1. ScInGa$_{2}$O$_{6}$ in Cm, -1% isotropic strain within the (001) plane: GGA-PBE longest O–neighbour distance in the first coordination sphere 2.208 Å, ε$_{zz}$ (z normal to the (001) plane) 0.786 %
2. double perovskite Ba2CoMoO6, -1% biaxial strain in the (001) plane: r²SCAN (remark: doubtful: the cells may differ in a second way, such as a distortion that only some of them made, so their differences needn't come from the stated change) crystallographic density D$_{x}$ 6.617 g/cc, ⟨d$_{NN}$⟩ 2.123 Å, smallest first-neighbour distance of molybdenum 1.930 Å, longest Mo–neighbour distance in the first coordination sphere 1.934 Å, ε$_{zz}$ (z normal to the (001) plane) 2.913 %